a-InGaZnO4, O atom (bonded to 3 Ga; 3.77 Å from the defect) at an O vacancy (charge +2; the missing O was bonded to 2 In and 1 Zn; nearest metals In at 2.0 Å, In at 2.1 Å, Zn at 2.8 Å, Zn at 3.5 Å and Ga at 3.6 Å)
functional: r²SCAN
remark: not checked against measurements; a learned potential made the glass; includes a lasting rearrangement of the glass; without the cell's charged background, about 0.2 eV higher per unit of positive charge; with the core hole its sign may differ
O 1s binding energy shift without final-state effects, relative to the O average in the defect-free film: 0.82 eV
initial-state oxygen 1s core-electron binding energy minus that of the same atom without the defect: 0.09 eV

a-In–Ga–Zn–O with cation ratio In:Ga:Zn = 1:3:6, O atom (bonded to 1 In and 3 Zn; 3.21 Å from the defect) at an O vacancy (charge 0; the missing O was bonded to 4 Zn; nearest metals Zn at 1.6 Å, Zn at 1.7 Å, Zn at 1.8 Å, Zn at 1.9 Å and Zn at 2.7 Å)
functional: r²SCAN
remark: not checked against measurements; a learned potential made the glass; with the core hole its sign may differ
O 1s binding energy shift without final-state effects, relative to the O average in the defect-free film: 0.17 eV
initial-state oxygen 1s core-electron binding energy minus that of the same atom without the defect: 0.03 eV

a-In–Ga–Zn–O with cation ratio In:Ga:Zn = 2:1:1, O atom (bonded to 2 In and 1 Zn; 3.46 Å from the defect) at an O vacancy holding one H (charge -1; as H on metal; the missing O was bonded to 2 In and 1 Ga; nearest metals Ga at 1.5 Å, In at 1.7 Å, In at 2.3 Å, Ga at 3.8 Å and In at 3.9 Å)
functional: r²SCAN
remark: not checked against measurements; a learned potential made the glass; metals trap two of the electrons, and in HSE06 such forms are almost never as stable as charge +1; without the cell's charged background, about 0.2 eV higher per unit of positive charge; with the core hole its sign may differ
O 1s binding energy shift without final-state effects, relative to the O average in the defect-free film: -0.29 eV
initial-state oxygen 1s core-electron binding energy minus that of the same atom without the defect: 0.05 eV

amorphous In-Zn oxide (In:Zn = 1:1), O atom (bonded to 3 In and 1 Zn; 3.49 Å from the defect) (the lower in shift of 2 such) at an O vacancy (charge 0; the missing O was bonded to 1 In and 3 Zn; nearest metals Zn at 1.5 Å, Zn at 1.7 Å, Zn at 1.7 Å, Zn at 2.7 Å and In at 3.0 Å)
functional: r²SCAN
remark: not checked against measurements; a learned potential made the glass; it may ionize in a larger cell; includes a lasting rearrangement of the glass; with the core hole its sign may differ
O 1s binding energy shift without final-state effects, relative to the O average in the defect-free film: -0.28 eV
initial-state oxygen 1s core-electron binding energy minus that of the same atom without the defect: -0.15 eV

a-In–Ga–Zn–O with cation ratio In:Ga:Zn = 1:3:2, O atom (bonded to 2 Ga and 1 Zn; 3.80 Å from the defect) at interstitial H (charge -1; as H on metal; nearest metals Zn at 1.9 Å, In at 1.9 Å, Ga at 2.6 Å, In at 2.8 Å and Zn at 2.8 Å)
functional: r²SCAN
remark: not checked against measurements; a learned potential made the glass; usually not the lowest form at this charge; includes a lasting rearrangement of the glass; without the cell's charged background, about 0.2 eV higher per unit of positive charge; with the core hole its sign may differ
O 1s binding energy shift without final-state effects, relative to the O average in the defect-free film: -0.11 eV
initial-state oxygen 1s core-electron binding energy minus that of the same atom without the defect: -0.25 eV

amorphous In-Ga mixed oxide with a molar In-to-Ga ratio of 3:1, O atom (bonded to 2 In and 1 Ga; 3.12 Å from the defect) at an O vacancy (charge +2; the missing O was bonded to 3 In; nearest metals In at 2.3 Å, In at 2.5 Å, In at 2.6 Å, In at 2.6 Å and Ga at 3.5 Å)
functional: r²SCAN
remark: not checked against measurements; a learned potential made the glass; without the cell's charged background, about 0.2 eV higher per unit of positive charge; with the core hole its sign may differ
O 1s binding energy shift without final-state effects, relative to the O average in the defect-free film: -0.17 eV
initial-state oxygen 1s core-electron binding energy minus that of the same atom without the defect: 0.24 eV

amorphous In-Zn oxide (In:Zn = 1:3), O atom (bonded to 1 In and 3 Zn; 2.81 Å from the defect) at an O vacancy holding one H (charge -1; as H on metal; the missing O was bonded to 1 In and 3 Zn; nearest metals In at 1.4 Å, Zn at 1.8 Å, Zn at 2.1 Å, Zn at 2.7 Å and Zn at 3.3 Å)
functional: r²SCAN
remark: not checked against measurements; a learned potential made the glass; it may ionize in a larger cell; metals trap two of the electrons, and in HSE06 such forms are almost never as stable as charge +1; without the cell's charged background, about 0.2 eV higher per unit of positive charge; with the core hole its sign may differ
O 1s binding energy shift without final-state effects, relative to the O average in the defect-free film: 0.19 eV
initial-state oxygen 1s core-electron binding energy minus that of the same atom without the defect: 0.21 eV

a-In–Ga–Zn–O with cation ratio In:Ga:Zn = 4:1:1, O atom (bonded to 3 In and 1 Ga; 3.79 Å from the defect) at interstitial H (charge +1; as a hydroxyl; nearest metals In at 2.7 Å, In at 2.7 Å, In at 2.8 Å, In at 3.0 Å and In at 3.1 Å)
functional: r²SCAN
remark: not checked against measurements; a learned potential made the glass; the structure isn't a minimum in HSE06; includes a lasting rearrangement of the glass; without the cell's charged background, about 0.2 eV higher per unit of positive charge; with the core hole its sign may differ
O 1s binding energy shift without final-state effects, relative to the O average in the defect-free film: 0.41 eV
initial-state oxygen 1s core-electron binding energy minus that of the same atom without the defect: 0.20 eV

a-In–Ga–Zn–O with cation ratio In:Ga:Zn = 2:2:1, O atom (of a hydroxyl; neighbours In at 2.14 Å (which has 6 O), In at 2.15 Å (5 O); H at 0.963 Å; 0.96 Å from the defect) at interstitial H (charge -1; as a hydroxyl; nearest metals In at 2.6 Å, In at 2.6 Å, In at 2.8 Å, Zn at 3.1 Å and In at 3.2 Å)
functional: r²SCAN
remark: not checked against measurements; a learned potential made the glass; metals trap two of the electrons, and in HSE06 such forms are almost never as stable as charge +1; includes a lasting rearrangement of the glass; without the cell's charged background, about 0.2 eV higher per unit of positive charge; with the core hole its sign may differ
O 1s binding energy shift without final-state effects, relative to the O average in the defect-free film: 0.07 eV
initial-state oxygen 1s core-electron binding energy minus that of the same atom without the defect: 0.36 eV

a-In–Ga–Zn–O with cation ratio In:Ga:Zn = 10:1:1, O atom (bonded to 2 In and 1 Ga; to 3 In and 1 Ga without the defect; 3.08 Å from the defect) at an O vacancy holding one H (charge +1; as H on metal; the missing O was bonded to 3 In and 1 Zn; nearest metals In at 2.1 Å, In at 2.2 Å, Zn at 2.4 Å, In at 2.8 Å and In at 3.4 Å)
functional: r²SCAN
remark: not checked against measurements; a learned potential made the glass; without the cell's charged background, about 0.2 eV higher per unit of positive charge; with the core hole its sign may differ
O 1s binding energy shift without final-state effects, relative to the O average in the defect-free film: 0.07 eV
initial-state oxygen 1s core-electron binding energy minus that of the same atom without the defect: -0.24 eV

a-In–Ga–Zn–O with cation ratio In:Ga:Zn = 1:2:1, O atom (bonded to 1 In, 1 Ga and 2 Zn; 3.08 Å from the defect) at interstitial H (charge -1; as H on metal; nearest metals Zn at 1.6 Å, In at 1.9 Å, Ga at 2.8 Å, In at 2.9 Å and In at 2.9 Å)
functional: r²SCAN
remark: not checked against measurements; a learned potential made the glass; usually not the lowest form at this charge; without the cell's charged background, about 0.2 eV higher per unit of positive charge; with the core hole its sign may differ
O 1s binding energy shift without final-state effects, relative to the O average in the defect-free film: 0.28 eV
initial-state oxygen 1s core-electron binding energy minus that of the same atom without the defect: 0.19 eV

amorphous Ga-Zn mixed oxide with a molar Ga-to-Zn ratio of 1:1, O atom (bonded to 2 Ga and 1 Zn; 2.96 Å from the defect) (the lower in shift of 2 such) at an O vacancy holding one H (charge +1; as H on metal; the missing O was bonded to 1 Ga and 3 Zn; nearest metals Zn at 1.7 Å, Zn at 1.8 Å, Zn at 2.6 Å, Ga at 3.2 Å and Ga at 3.2 Å)
functional: r²SCAN
remark: not checked against measurements; a learned potential made the glass; includes a lasting rearrangement of the glass; without the cell's charged background, about 0.2 eV higher per unit of positive charge; with the core hole its sign may differ
O 1s binding energy shift without final-state effects, relative to the O average in the defect-free film: 0.12 eV
initial-state oxygen 1s core-electron binding energy minus that of the same atom without the defect: 0.39 eV

a-Ga2O3, O atom (neighbours Ga at 1.86 Å (which has 4 O), Ga at 1.89 Å (5 O), Ga at 1.94 Å (5 O)), quenched, defect-free, sample ID 1
functional: r²SCAN
remark: not checked against measurements; a learned potential made the glass
O 1s binding energy shift without final-state effects, relative to the O average in the defect-free film: 0.36 eV

a-In–Ga–Zn–O with cation ratio In:Ga:Zn = 2:3:1, O atom (bonded to 3 In; 3.58 Å from the defect) at interstitial H (charge -1; as a hydroxyl; nearest metals Ga at 2.4 Å, In at 2.6 Å, Ga at 2.6 Å, In at 3.0 Å and Zn at 3.1 Å)
functional: r²SCAN
remark: not checked against measurements; a learned potential made the glass; metals trap two of the electrons, and in HSE06 such forms are almost never as stable as charge +1; without the cell's charged background, about 0.2 eV higher per unit of positive charge; with the core hole its sign may differ
O 1s binding energy shift without final-state effects, relative to the O average in the defect-free film: -0.38 eV
initial-state oxygen 1s core-electron binding energy minus that of the same atom without the defect: -0.30 eV

a-In–Ga–Zn–O with cation ratio In:Ga:Zn = 2:1:2, O atom (neighbours Zn at 1.87 Å (which has 4 O), Zn at 1.91 Å (4 O), In at 2.03 Å (5 O); 3.4 Å from the defect) at an O vacancy holding one H (charge -1; as H on metal; the missing O was bonded to 2 In and 2 Zn; nearest metals Zn at 2.0 Å, In at 2.1 Å, In at 2.3 Å, Zn at 2.4 Å and Ga at 2.7 Å)
functional: r²SCAN
remark: not checked against measurements; a learned potential made the glass; it may ionize in a larger cell; metals trap two of the electrons, and in HSE06 such forms are almost never as stable as charge +1; without the cell's charged background, about 0.2 eV higher per unit of positive charge; with the core hole its sign may differ
O 1s binding energy shift without final-state effects, relative to the O average in the defect-free film: -0.62 eV
initial-state oxygen 1s core-electron binding energy minus that of the same atom without the defect: -0.57 eV

amorphous In-Ga-Zn oxide (In:Ga:Zn = 3:2:1), O atom (bonded to 1 In, 1 Ga and 1 Zn; 2.53 Å from the defect) at an O vacancy holding two H (charge +2; as one H on metal and a hydroxyl; the missing O was bonded to 2 In and 1 Zn; nearest metals In at 1.9 Å, Zn at 2.3 Å, In at 2.6 Å, Ga at 2.9 Å and Ga at 3.3 Å)
functional: r²SCAN
remark: not checked against measurements; a learned potential made the glass; without the cell's charged background, about 0.2 eV higher per unit of positive charge; with the core hole its sign may differ
O 1s binding energy shift without final-state effects, relative to the O average in the defect-free film: -0.49 eV
initial-state oxygen 1s core-electron binding energy minus that of the same atom without the defect: 0.24 eV

all-amorphous Al2O3-on-InGaZnO4 stack, model's only O atom bonded to two In, one Al and one Zn in the amorphous InGaZnO4 in a stack
functional: PBEsol on HSE06 geometries
remark: atoms' shifts narrowly missed their lab check; one small model of the interface
O 1s ΔBE (initial state) vs. the a-InGaZnO4 interior average: -0.43 eV

amorphous Ga-Zn mixed oxide with a molar Ga-to-Zn ratio of 2:1, O atom (bonded to 3 Ga; 2.84 Å from the defect) at an O vacancy holding one H (charge -1; as H on metal; the missing O was bonded to 2 Ga and 1 Zn; nearest metals Ga at 1.3 Å, Ga at 2.0 Å, Zn at 2.1 Å, Ga at 3.1 Å and Ga at 3.3 Å)
functional: r²SCAN
remark: not checked against measurements; a learned potential made the glass; metals trap two of the electrons, and in HSE06 such forms are almost never as stable as charge +1; without the cell's charged background, about 0.2 eV higher per unit of positive charge; with the core hole its sign may differ
O 1s binding energy shift without final-state effects, relative to the O average in the defect-free film: 0.77 eV
initial-state oxygen 1s core-electron binding energy minus that of the same atom without the defect: 0.04 eV

a-In–Ga–Zn–O with cation ratio In:Ga:Zn = 5:1:3, O atom (bonded to 3 In; 3.00 Å from the defect) (the higher in shift of 2 such) at an O vacancy (charge 0; the missing O was bonded to 3 In and 1 Zn; nearest metals Zn at 1.6 Å, In at 2.0 Å, In at 2.2 Å, In at 2.4 Å and In at 3.6 Å)
functional: r²SCAN
remark: not checked against measurements; a learned potential made the glass; it may ionize in a larger cell; with the core hole its sign may differ
O 1s binding energy shift without final-state effects, relative to the O average in the defect-free film: -0.30 eV
initial-state oxygen 1s core-electron binding energy minus that of the same atom without the defect: 0.09 eV

amorphous In-Ga-Zn oxide (In:Ga:Zn = 3:1:2), O atom (bonded to 2 In and 2 Zn; to 3 In and 1 Zn without the defect; 2.53 Å from the defect) at an O vacancy holding one H (charge -1; as H on metal; the missing O was bonded to 3 In and 1 Zn; nearest metals In at 1.7 Å, In at 2.1 Å, In at 2.5 Å, In at 2.7 Å and Zn at 3.7 Å)
functional: r²SCAN
remark: not checked against measurements; a learned potential made the glass; it may ionize in a larger cell; metals trap two of the electrons, and in HSE06 such forms are almost never as stable as charge +1; without the cell's charged background, about 0.2 eV higher per unit of positive charge; with the core hole its sign may differ
O 1s binding energy shift without final-state effects, relative to the O average in the defect-free film: -0.55 eV
initial-state oxygen 1s core-electron binding energy minus that of the same atom without the defect: -0.01 eV

amorphous In-Zn mixed oxide with a molar In-to-Zn ratio of 2:1, O atom (bonded to 2 In and 2 Zn; to 1 In and 2 Zn without the defect; 3.06 Å from the defect) at interstitial H (charge -1; as a hydroxyl; nearest metals Zn at 2.3 Å, Zn at 2.5 Å, In at 2.7 Å, In at 2.9 Å and In at 2.9 Å)
functional: r²SCAN
remark: not checked against measurements; a learned potential made the glass; it may ionize in a larger cell; metals trap two of the electrons, and in HSE06 such forms are almost never as stable as charge +1; includes a lasting rearrangement of the glass; without the cell's charged background, about 0.2 eV higher per unit of positive charge; with the core hole its sign may differ
O 1s binding energy shift without final-state effects, relative to the O average in the defect-free film: -0.01 eV
initial-state oxygen 1s core-electron binding energy minus that of the same atom without the defect: 0.20 eV

amorphous In-Ga mixed oxide with a molar In-to-Ga ratio of 1:1, O atom (bonded to 1 In and 2 Ga; 2.39 Å from the defect) at interstitial H (charge -1; as H on metal; nearest metals In at 1.8 Å, Ga at 2.1 Å, In at 2.3 Å, Ga at 3.3 Å and In at 3.4 Å)
functional: r²SCAN
remark: not checked against measurements; a learned potential made the glass; usually not the lowest form at this charge; without the cell's charged background, about 0.2 eV higher per unit of positive charge; with the core hole its sign may differ
O 1s binding energy shift without final-state effects, relative to the O average in the defect-free film: -0.72 eV
initial-state oxygen 1s core-electron binding energy minus that of the same atom without the defect: -0.71 eV

amorphous In-Ga-Zn oxide (In:Ga:Zn = 1:1:4), O atom (bonded to 4 Zn; 3.06 Å from the defect) at an O vacancy (charge 0; the missing O was bonded to 1 Ga and 2 Zn; nearest metals Zn at 1.5 Å, Ga at 1.6 Å, Zn at 1.8 Å, Zn at 3.4 Å and In at 3.6 Å)
functional: r²SCAN
remark: not checked against measurements; a learned potential made the glass; with the core hole its sign may differ
O 1s binding energy shift without final-state effects, relative to the O average in the defect-free film: 0.09 eV
initial-state oxygen 1s core-electron binding energy minus that of the same atom without the defect: 0.08 eV

a-In–Ga–Zn–O with cation ratio In:Ga:Zn = 4:2:3, O atom (bonded to 2 In and 1 Ga; 2.56 Å from the defect) at an O vacancy (charge +2; the missing O was bonded to 2 In and 2 Ga; nearest metals Ga at 2.3 Å, In at 2.3 Å, Ga at 2.6 Å, In at 2.6 Å and In at 3.4 Å)
functional: r²SCAN
remark: not checked against measurements; a learned potential made the glass; without the cell's charged background, about 0.2 eV higher per unit of positive charge; with the core hole its sign may differ
O 1s binding energy shift without final-state effects, relative to the O average in the defect-free film: 0.54 eV
initial-state oxygen 1s core-electron binding energy minus that of the same atom without the defect: 0.40 eV

a-In–Ga–Zn–O with cation ratio In:Ga:Zn = 5:1:6, O atom (bonded to 4 In; 2.97 Å from the defect) at an O vacancy (charge 0; the missing O was bonded to 3 In; nearest metals In at 1.3 Å, In at 2.2 Å, In at 3.0 Å, Zn at 3.3 Å and In at 3.3 Å)
functional: r²SCAN
remark: not checked against measurements; a learned potential made the glass; includes a lasting rearrangement of the glass; with the core hole its sign may differ
O 1s binding energy shift without final-state effects, relative to the O average in the defect-free film: 0.44 eV
initial-state oxygen 1s core-electron binding energy minus that of the same atom without the defect: -0.21 eV